DFT results

Compound; Symmetry; Theory; Result
ScPtP; F-43m; MACE-MPA-0 (machine-learned potential); bulk modulus 147 GPa
MgHfN2; I41/amd; PET-OMat-S (machine-learned potential); lowest optical phonon at the zone centre (negative if imaginary) 130.9 cm⁻¹